Calculated properties

orthorhombic Al5As2Sb3 [Imm2] / r2SCAN meta-GGA / hole effective mass m_h* harmonically averaged over directions: 0.330 m_0
A15 Cr3Ge, (001) plane strained biaxially by -3% / PET-OMAD-S (machine-learned potential) (remark: without LO-TO splitting) / highest phonon wavenumber at q = 0 (without LO–TO splitting): 376 1/cm
tetragonal B2NP [P-4m2], (110) plane strained biaxially by -3% / GW (G0W0 from r²SCAN) / calculated energy gap: 2.0 eV
monoclinic La4Ga2Si3Ge3 [C2] / vdW-DF2 / atomic volume: 25 A^3/atom